Within r2SCAN, a Ti3Ni4(10-11) slab [R-3] (terminated by Ni over Ti) is found to have a work function of 3.75 eV.
Within r2SCAN, the (001) surface of V2CuAl [P21/m] (ending in CuAl over 2 V) is found to have a work function of 5.03 eV.
Within r2SCAN, a NiGe2(100) slab [Cmce] (terminated by a half layer of Ni over 2 Ge) is found to have a work function of 4.25 eV.
The (112) surface of Cu3SiO4 [I-42m] (ending in half a plane of O over Cu3Si) was studied in r2SCAN, where its work function equals 6.29 eV.
a Co2Ir3(0001) slab [R-3m] (terminated by Ir over Co, Ir and Co) was studied in r2SCAN, where its work function equals 5.40 eV.
a LaMgPd2Ge2(0001) slab [P-3m1] (terminated by Ge over Pd) was studied in r2SCAN, where its work function equals 4.87 eV.
Within r2SCAN, a NpCu4Al8(110) slab [I4/mmm] (terminated by 2 Cu over 2 Al) is found to have a work function of 4.32 eV.
Within r2SCAN, the (111) surface of Ni9AlB8 [Cmcm] (ending in B over 3 B) is found to have a work function of 5.27 eV.
The (20-1) surface of Sn3Se4 [C2/m] (ending in Se over Sn) was studied in r2SCAN+rVV10, where its work function equals 4.87 eV.
an Ir2S3(001) slab [Pbcn] (terminated by a half layer of S over S and Ir) was studied in r2SCAN, where its work function equals 5.67 eV.
a Cr4As3(001) slab [Cm] (terminated by Cr over As) was studied in r2SCAN, where its work function equals 3.75 eV.
a hP12-WB2(10-10) slab (terminated by W2B3 over W2B3) was studied in r2SCAN, where its work function equals 4.69 eV.
Within r2SCAN, a FeIr3(110) slab [Pm-3m] (terminated by a half layer of Ir over FeIr) is found to have a work function of 4.84 eV.
Within r2SCAN, a Ca3BiO6(11-20) slab [R-3] (terminated by O over 2 Ca) is found to have a work function of 5.05 eV.
Within r2SCAN, a HfNbC2(10-11) slab [R-3m] (terminated by Hf over C) is found to have a work function of 3.24 eV.
Within r2SCAN, a ScCoSi(001) slab [Pnma] (terminated by Sc over Si) is found to have a work function of 2.84 eV.